DFT results

r2SCAN run on YZnGa3 (space group I4mm) finished: enthalpy of formation = -0.5 eV/atom
r2SCAN run on Ba2GdAmO6 (space group #225) finished: enthalpy of formation = -3.1 eV/atom
r2SCAN+rVV10 run on C12H12F6N2O4Si (space group #14) finished: enthalpy of formation = -0.9 eV/atom
r2SCAN run on Rb3SrZn2F9 (space group P-3m1) finished: enthalpy of formation = -3.1 eV/atom
r2SCAN run on MgPd7Te2 (space group I4/mmm) finished: enthalpy of formation = -0.4 eV/atom
r2SCAN+rVV10 run on NaSr2PuTe4 (space group #10) finished: enthalpy of formation = -1.7 eV/atom
r2SCAN run on RbSc(SeO4)2 (space group #147) finished: enthalpy of formation = -1.7 eV/atom
r2SCAN run on ZrTiZn (space group #129) finished: enthalpy of formation = -0.1 eV/atom
r2SCAN+U+rVV10 run on Sn2VBr6 (space group P21/c) finished: enthalpy of formation = -0.9 eV/atom
r2SCAN+rVV10 run on Rb4TlO3 (space group #9) finished: enthalpy of formation = -1.1 eV/atom
r2SCAN run on Hf3Ni2Pd2P4 (space group #6) finished: enthalpy of formation = -1.0 eV/atom
r2SCAN+U run on Hg-1223 (Hg-1223) finished: enthalpy of formation = -2.0 eV/atom
r2SCAN+rVV10 run on Ba2LaMnSe5 (space group #36) finished: enthalpy of formation = -1.9 eV/atom
r2SCAN run on TaCu (space group #129) finished: enthalpy of formation = 0.1 eV/atom
r2SCAN run on WMn2Pt9 (space group #123) finished: enthalpy of formation = -0.4 eV/atom
r2SCAN run on SrBi2PtO6 (space group #146) finished: enthalpy of formation = -1.4 eV/atom
r2SCAN+U run on Rb3MgMn2F9 (space group #164) finished: enthalpy of formation = -3.2 eV/atom
r2SCAN+rVV10 run on CsLiBi2Se4 (space group #63) finished: enthalpy of formation = -0.9 eV/atom
r2SCAN run on Ba2LaRh4Sb3 (space group #115) finished: enthalpy of formation = -0.8 eV/atom
r2SCAN run on LiTl2PdF6 (space group #139) finished: enthalpy of formation = -2.0 eV/atom
r2SCAN run on Os3Sn7 (space group Im-3m) finished: enthalpy of formation = 0.1 eV/atom
r2SCAN run on Li3ZnGa (space group #11) finished: enthalpy of formation = -0.3 eV/atom
r2SCAN run on La8CoIrPd2 (space group #10) finished: enthalpy of formation = -0.4 eV/atom
r2SCAN run on BaSr2Ga4 (space group Immm) finished: enthalpy of formation = -0.5 eV/atom
r2SCAN run on K2ZnNp3O12 (space group C2/m) finished: enthalpy of formation = -2.5 eV/atom
r2SCAN run on ScFeRu4Ga2 (space group P4/mmm) finished: enthalpy of formation = -0.4 eV/atom
r2SCAN run on Hf2TiCu (space group P4/mmm) finished: enthalpy of formation = -0.1 eV/atom
r2SCAN run on Cs3PdF6 (space group #128) finished: enthalpy of formation = -2.5 eV/atom
r2SCAN+rVV10 run on ZnAuTe2 (space group I-42d) finished: enthalpy of formation = -0.2 eV/atom
r2SCAN+rVV10 run on KScGeBr6 (space group #163) finished: enthalpy of formation = -1.5 eV/atom
r2SCAN+rVV10 run on LiPb2GaBr6 (space group #146) finished: enthalpy of formation = -1.0 eV/atom
r2SCAN run on IrPdAl2 (space group #123) finished: enthalpy of formation = -1.0 eV/atom